Calculated properties

1. Rb3CeAc2S6 (C2/m): r²SCAN+rVV10 distance to the next valence band of its spin 2.03 eV, distance to the valence top of the other spin 2.01 eV
2. FeKO2 (Pbca): r²SCAN+U distance to the next valence band of its spin 0.00 eV